First-principles data

We ran r2SCAN meta-GGA on an O atom (bonded to 1 In and 2 Zn at 1.91 to 2.06 Å) in amorphous InGaZnO4 of low density (4.75 g/cm³) (defect-free, quenched sample 5) (remark: such values missed their lab check; a learned potential made the glass) and found that its ¹⁷O QCC (C_Q) is 5.31 MHz and its quadrupolar asymmetry is 0.53.